{"compound": "Cl-covered Si(001)-2×1", "system": "reaction SiH4(g) + Cl* → SiH3* + HCl(g) (exchange with a surface group; the two bonds swap partners) at a surface Ge atom next to Ge, 2.36 nm² cell", "method": "RPBE//r2SCAN+rVV10", "remark": "not checked against measurements", "adsorption energy prior to reaction, negative for binding [eV]": 0.08}
{"compound": "H-terminated 4H-SiC(0001) (one H per surface Si atom)", "system": "etch step (*C)3SiH + HF(g) → (*C)2SiHF + *CH (HF breaking the Si-C back bond), periodic slab with a lateral area of 0.98 nm²", "method": "RPBE//r2SCAN+rVV10", "remark": "not checked against measurements; on the hexagonally stacked one of this polytype's two terraces", "pre-reaction adsorption energy (negative = favorable) [eV]": 0.00, "energy change on forming the product from the separated reactants [eV]": 1.06}
{"compound": "bare Si(001)-(2×1) surface with rebonded SB steps", "system": "reaction GeH4(g) → GeH3* + H* (dissociative adsorption) at two neighbouring rebonded atoms at a step's foot (bare Si and bare Si), 4.73 nm² slab cell", "method": "HSE06-D3(BJ)//r2SCAN+rVV10", "remark": "not checked against measurements; other bonds change too; the steps were kept buckled, though a level form with spins is lower in some methods", "adsorption energy prior to reaction, negative for binding [eV]": -0.69}
{"compound": "Ge(001)-(2×1):Cl", "system": "reaction SiH4(g) + Cl* → H* + SiH3Cl(g) (exchange with a surface group; the two bonds swap partners) at a surface Ge atom, 2.56 nm² slab cell", "method": "HSE06-D3(BJ)//r2SCAN+rVV10", "remark": "not checked against measurements", "adsorption energy prior to reaction, negative for binding [eV]": -0.17, "reaction energy with both reactants and products at infinite separation [eV]": -0.20, "reaction energy to the adsorbed product state, referenced to the separated reactants, before desorption [eV]": -0.42, "E_des of the gaseous product [eV]": 0.22}
{"compound": "hydroxylated (101) surface of α-cristobalite SiO2, 4.9 OH nm⁻², all single silanols", "system": "reaction O-Hf(NEtMe)3* + HCOOH → O-Hf(NEtMe)2(O2CH)* + HNEtMe (co-reactant's ligand exchange; following O-H* + Hf(NEtMe)4 → O-Hf(NEtMe)3* + HNEtMe; the grafted Hf is bonded to one O and one OH of the surface), 1.63 nm² slab cell", "method": "rev-vdW-DF2//r2SCAN+rVV10", "remark": "not checked against measurements", "adsorption energy prior to reaction, negative for binding [eV]": -0.69, "reaction energy at the most stable site found, from separated reactants to separated products [eV]": -1.03}
{"compound": "β-Si3N4(0001) with 6.0 NH2 and 6.0 NH per nm²", "system": "reaction N-H* + Si2H6 → N-SiH3* + SiH4 (first ligand exchange), 1.50 nm² cell", "method": "HSE06-D3(BJ)//r2SCAN+rVV10", "remark": "not checked against measurements", "adsorption energy prior to reaction, negative for binding [eV]": -0.44, "reaction energy with both reactants and products at infinite separation [eV]": -0.71, "reaction energy to the adsorbed product state, referenced to the separated reactants, before desorption [eV]": -0.98, "E_des of the gaseous product [eV]": 0.27}
{"compound": "amorphous InGaZnO4 surface with an OH density of 6.9 nm⁻²", "system": "reaction O-ZnEt* + H2O → O-Zn(OH)* + C2H6 (co-reactant's ligand exchange; following O-H* + ZnEt2 → O-ZnEt* + C2H6; the grafted Zn is bonded to two O of the surface), 1.16 nm² slab cell", "method": "ωB97M-V//r2SCAN+rVV10", "remark": "not checked against measurements; one patch of a glass that a learned potential made", "adsorption energy prior to reaction, negative for binding [eV]": -0.94, "reaction energy with both reactants and products at infinite separation [eV]": -0.35, "reaction energy at the most stable site found, from separated reactants to separated products [eV]": -0.90, "reaction energy to the adsorbed product state, referenced to the separated reactants, before desorption [eV]": -0.72, "E_des of the gaseous product [eV]": 0.38}
{"compound": "fluorinated (-111)-oriented slab of monoclinic ZrO2 with 18.0 × 10¹⁴ fluorine atoms per cm²", "system": "ligand transfer F* + AlCl3 → Cl* + AlFCl2, which hands Cl to a top Zr atom (originally bonded to 5 F and 3 O), lateral cell area of 1.33 nm²", "method": "rev-vdW-DF2//r2SCAN+rVV10", "remark": "not checked against measurements; the starting site has a lower form; the surface is metastable, as it has a lower form", "pre-reaction adsorption energy, negative for a bound state [eV]": -1.13, "energy of the separated products relative to the separated reactants [eV]": 0.15, "reaction energy to the adsorbed products, referenced to the separated reactants, excluding desorption [eV]": -0.40, "desorption energy (E_des) of the gas-phase product [eV]": 0.56}